A neutral Mn vacancy in MnCl2 (Ccce) (24-atom cell) was studied in r²SCAN+rVV10, where its calculated widest gap near the Fermi level equals 2.015 eV and its calculated gap between filled and empty levels equals 0.575 eV.